Computed values

Within G0W0 from r2SCAN, plus r2SCAN's shift by spin-orbit coupling, Th2Se5 (Pbcn) (on the r2SCAN structure) is found to have a calculated smallest direct gap of 1.48 eV.
the PbSe(111)/WS<sub>2</sub>(0001) heterojunction was studied in r2SCAN+rVV10 with HSE06 band edges (remark: this method missed its lab check), where its CBO (PbSe − WS<sub>2</sub>) equals -0.30 eV.
Within r²SCAN, the 193Ir Mössbauer spectrum of Sc2IrPd (P4/mmm) is found to have a quadrupolar splitting for Ir of -1.52 mm/s, a principal component of the electric field gradient at the iridium site of -9.87 ×10²¹ V/m² and a η<sub>Q</sub>(Ir) of 0.00.
Within r2SCAN with HSE06 band edges, W incorporated on the Nb sublattice (WNb) in Sr<sub>2</sub>GaNbO<sub>6</sub> (I4/m) (remark: further charges may be stable) is found to have a 0–0 transition energy for hole capture starting from charge state 0 of 4.05 eV, a Franck-Condon shift d<sub>FC</sub> for capture of a hole by a center of charge 0 of 0.99 eV, an average phonon energy for hole capture in charge state 0 of 84 meV, a lower bound on the Huang–Rhys factor S for hole capture in charge state 0 of 11.8, a ΔE<sub>b</sub> (classical, nonradiative hole capture, q = 0) of 2.37 eV and a PL peak position for radiative hole capture by the 0 charge state of 3.06 eV.
Ca<sub>2</sub>InN<sub>2</sub> (C2/m) was studied in r²SCAN, where its η<sub>Q</sub>(In) equals 0.57.
CdThMo<sub>3</sub>O<sub>12</sub> (P6<sub>3</sub>/m) (at 300 K) was studied in r²SCAN, where its κ<sub>L</sub> ∥ a (within one 100 nm grain) equals 1.2 W/(m K), its κ<sub>L</sub> ∥ b (within one 100 nm grain) equals 1.2 W/(m K) and its κ<sub>L</sub> along c in a single 100 nm grain equals 1.7 W/(m K).
MnRhGa<sub>2</sub> (P4/mmm) was studied in r2SCAN + SOC, where its local orbital moment on Mn for spin quantisation along the c axis equals 0.026 μB, its local orbital moment on Rh for spin quantisation along the c axis equals 0.009 μB, its orbital contribution to the Mn magnetic moment with spins oriented along the a axis equals 0.007 μB and its orbital contribution to the Rh magnetic moment with spins oriented along the a axis equals 0.006 μB.
C<sub>12</sub>H<sub>4</sub>Br<sub>4</sub>O<sub>2</sub> (P2<sub>1</sub>/c) was studied in r2SCAN+rVV10 shifted to the HSE06 gap, where its RI at 589 nm equals 0.96.
Within r2SCAN + SOC, HfTa2Co9 (R-3m) is found to have an anisotropy constant K of 1.19 MJ/m³, an E<sub>MCA</sub> of 0.13 meV per magnetic atom, a μ₀H_a of 3.0 T, a dimensionless magnetic hardness (κ) of 1.21 and a theoretical (BH)_max of 203 kJ/m³.
MnB<sub>2</sub> (Pmmn) was studied in r2SCAN + SOC, where its anisotropy constant K equals 0.17 MJ/m³ and its E<sub>MCA</sub> equals 0.024 meV per magnetic atom.
MnRuO<sub>4</sub> (I4<sub>1</sub>md) was studied in r2SCAN+U, where its total magnetic moment per atom equals 0.00 μB/atom.
Within r2SCAN+rVV10, Ba<sub>8</sub>PtS<sub>3</sub>I<sub>4</sub> (R-3m) is found to have a total magnetic moment per atom of 0.00 μB/atom.
Within r2SCAN + SOC, PbTe<sub>2</sub> (Pa-3) (remark: The undoped crystal's own electrons and holes change the coefficient by 10 μV/K or more up to 10¹⁹ per cm³ at 300 K, up to 10²⁰ at 600 K and up to 10²¹ at 900 K, and the second set's often at heavier doping and lower temperature too. Those values, of which some even have their sign reversed, hang on the gap, and on giving electrons and holes the same relaxation time. r2SCAN can close a real gap. HSE06 gives these bands no gap) is found to have a S (undoped, 300 K) of -8 uV/K.
Within r2SCAN+rVV10, Ba<sub>6</sub>PtAs<sub>2</sub> (C2/m) is found to have a total magnetic moment per atom of 0.00 μB/atom.
Y<sub>2</sub>Fe<sub>2</sub>CP<sub>2</sub> (C2/m) was studied in r2SCAN + SOC, where its Fe orbital moment for magnetization along [1 0.40 0.27] equals 0.051 μB and its Fe orbital moment for magnetization along [−0.20 1 −0.52] equals 0.031 μB.
Within r2SCAN+rVV10, As<sub>2</sub>O<sub>5</sub>(100) covered by TaN(11-20) (P-62m) is found to have an interfacial dipole shift of -0.92 eV.
Within r2SCAN with HSE06 band edges, antisite Sc on the K sublattice (ScK) in KScO<sub>2</sub> (R-3m) (in the growth that favours it most) is found to have a defect formation energy of the +1 charge state for E<sub>F</sub> at the valence band edge of -0.47 eV.
Co2Rh9Ir (P4/mmm) was studied in r²SCAN, where its absolute value of eQV_zz/h at the iridium nucleus equals 38.9 MHz and its highest nuclear quadrupole resonance frequency of iridium equals 19.4 MHz.
YAuZn<sub>3</sub> (P2<sub>1</sub>/m) was studied in r²SCAN, where its principal component of the electric field gradient at the gold site equals 11.7 ×10²¹ V/m², its η<sub>Q</sub>(Au) equals 0.80, its absolute value of eQV_zz/h at the gold nucleus equals 154 MHz and its highest nuclear quadrupole resonance frequency of gold equals 85.1 MHz.
Au-197 Mossbauer data on Pd<sub>2</sub>AuF<sub>8</sub> (C2/m) was studied in r²SCAN, where its quadrupolar splitting for Au equals -2.59 mm/s, its principal component of the electric field gradient at the gold site equals -24.4 ×10²¹ V/m² and its η<sub>Q</sub>(Au) equals 0.04.
Within r²SCAN, In<sub>3</sub>Sn (P4/mmm) is found to have a hull distance of 73 meV atom⁻¹.
Within r²SCAN, LaIrCuSi<sub>2</sub> (I-4m2) is found to have a principal component of the electric field gradient at the iridium site of -17.3 ×10²¹ V/m² and a η<sub>Q</sub>(Ir) of 0.00.
Within r²SCAN, Y<sub>4</sub>NiIr<sub>2</sub> (R-3m) is found to have an absolute value of eQV_zz/h at the iridium nucleus of 33.8 MHz and a highest nuclear quadrupole resonance frequency of iridium of 16.9 MHz.
Sr<sub>8</sub>Mg<sub>2</sub>Ga (C2/m) was studied in r²SCAN, where its principal component of the electric field gradient at the magnesium site equals 0.43 ×10²¹ V/m², its η<sub>Q</sub>(Mg) equals 0.47, its absolute value of eQV_zz/h at the magnesium nucleus equals 2.07 MHz, its highest nuclear quadrupole resonance frequency of magnesium equals 0.596 MHz, its principal component of the electric field gradient at the gallium site equals 2.33 ×10²¹ V/m² and its η<sub>Q</sub>(Ga) equals 0.19.
Hf<sub>4</sub>VN<sub>4</sub> (I4/m) was studied in r²SCAN, where its shear modulus μ equals 118 GPa, its Young's modulus E equals 298 GPa and its elastic anisotropy index Aᵁ equals 0.19.
Y<sub>2</sub>Au<sub>5</sub>Al<sub>8</sub>Si<sub>2</sub> (Cmmm) was studied in r²SCAN, where its η<sub>Q</sub>(Si) equals 0.56.
Within r²SCAN, Ag<sub>2</sub>Au<sub>2</sub>Zn<sub>5</sub> (C2/m) is found to have a principal component of the electric field gradient at the gold site of -5.03 ×10²¹ V/m², a η<sub>Q</sub>(Au) of 0.25, an absolute value of eQV_zz/h at the gold nucleus of 66.5 MHz and a highest nuclear quadrupole resonance frequency of gold of 33.6 MHz.
Al incorporated on the Ti sublattice (AlTi) in orthorhombic La<sub>2</sub>TiO<sub>5</sub> (in the growth that favours it most) was studied in r2SCAN with HSE06 band edges, where its defect formation energy of the 0 charge state for E<sub>F</sub> at the valence band edge equals 1.68 eV.
Within r²SCAN, La2ZnAl2 (C2/m) is found to have an average volume per atom of 25.6 Å^3/atom.
Within r2SCAN + SOC, Cr<sub>2</sub>RuC (R3m) is found to have an anisotropy constant K of 0.12 MJ/m³ and an E<sub>MCA</sub> of 0.016 meV per magnetic atom.
Within r2SCAN+rVV10, Dy6FeSb2 (P-62m) is found to have a hull distance of 20 meV atom⁻¹.
Sr<sub>3</sub>Os<sub>2</sub>O<sub>10</sub> (C2/m) was studied in r²SCAN, where its principal component of the electric field gradient at the osmium site equals 18.1 ×10²¹ V/m², its η<sub>Q</sub>(Os) equals 0.68, its absolute value of eQV_zz/h at the osmium nucleus equals 376 MHz and its highest nuclear quadrupole resonance frequency of osmium equals 202 MHz.